Simulation summary

According to r²SCAN, K2ZnGeF6 [R-3] has an enthalpy of formation of -2.62 eV atom⁻¹.
According to r²SCAN+rVV10, YSbBr6 [C2] has an enthalpy of formation of -1.39 eV atom⁻¹.
According to r²SCAN, orthorhombic La2Ag2Sn [No. 71] has an enthalpy of formation of -0.49 eV atom⁻¹.
According to r²SCAN+rVV10, monoclinic GaSn4Se6 [No. 9] has an enthalpy of formation of -0.42 eV atom⁻¹.
At the r²SCAN level, SrLaTa2O3N3 [P1] shows an enthalpy of formation of -2.42 eV atom⁻¹.
At the r²SCAN+rVV10 level, rhombohedral Tl6PbCl8 [No. 148] shows an enthalpy of formation of -1.23 eV atom⁻¹.
According to r²SCAN, tetragonal Ca5Pd2Pt [No. 140] has an enthalpy of formation of -0.67 eV atom⁻¹.
According to r²SCAN, tetragonal CaMo2Si2C [No. 123] has an enthalpy of formation of -0.33 eV atom⁻¹.
At the r²SCAN+rVV10 level, Cs3Sn2Br4Cl3 [Immm] shows an enthalpy of formation of -1.61 eV atom⁻¹.
At the r²SCAN level, tetragonal LaNiCuP2 [No. 119] shows an enthalpy of formation of -0.94 eV atom⁻¹.
At the r²SCAN+rVV10 level, KTl2BiCl6 [R3] shows an enthalpy of formation of -1.44 eV atom⁻¹.
According to r²SCAN, Ni4PdAl5 [P4/mmm] has an enthalpy of formation of -0.71 eV atom⁻¹.
At the r²SCAN level, orthorhombic FePt2 [No. 63] shows an enthalpy of formation of -0.28 eV atom⁻¹.
According to r²SCAN, monoclinic Sc4Pd5Au [No. 12] has an enthalpy of formation of -0.86 eV atom⁻¹.
According to r²SCAN, orthorhombic Y3Ag2In9 [No. 71] has an enthalpy of formation of -0.37 eV atom⁻¹.
At the r²SCAN level, triclinic KAg2PtF8 [No. 2] shows an enthalpy of formation of -1.72 eV atom⁻¹.
At the r²SCAN+rVV10 level, Ag2MnInSe4 [I-4] shows an enthalpy of formation of -0.46 eV atom⁻¹.
At the r²SCAN+U+rVV10 level, monoclinic FeBrCl5 [No. 5] shows an enthalpy of formation of -0.47 eV atom⁻¹.
At the r²SCAN level, hexagonal W2MnFe3 [No. 194] shows an enthalpy of formation of 0.14 eV atom⁻¹.
According to r²SCAN, tetragonal ScCrPd6 [No. 123] has an enthalpy of formation of -0.50 eV atom⁻¹.
At the r²SCAN level, RhAu5Zn8 [I-4] shows an enthalpy of formation of -0.17 eV atom⁻¹.
According to r²SCAN, tetragonal CuAu2Zn [No. 119] has an enthalpy of formation of -0.14 eV atom⁻¹.
According to r²SCAN+rVV10, C24H24B2O6 [P-1] has an enthalpy of formation of -0.30 eV atom⁻¹.
At the r²SCAN level, orthorhombic Pd13Au3 [No. 38] shows an enthalpy of formation of -0.03 eV atom⁻¹.